At the TASK level, N on O's site near the interface of amorphous SiO2 on amorphous InGaZnO4 (model 2) (1.5 Å into the amorphous InGaZnO4 from interface 1) (remark: one site in one model; the glass itself may hold the carrier; the same calculation in HSE06 missed its lab check) shows a transition level above valence band of amorphous InGaZnO4 (+1/0) of 0.67 eV and a transition level above valence band of amorphous InGaZnO4 (0/-1) of 1.68 eV.
According to HISS, an O vacancy near the interface of amorphous Al2O3 on amorphous InGaZnO4 (5.1 Å into the amorphous Al2O3 from interface 1, at a site bonded to 4 Al) (remark: one site in one model; one charge is only metastable; a nearby site is lower; a lower state of another sort isn't counted; a lower structure may be missing; the same calculation in HSE06 missed its lab check) has a transition level above valence band of amorphous InGaZnO4 (+2/+1) of 4.19 eV and a transition level above valence band of amorphous InGaZnO4 (+2/0) of 4.12 eV.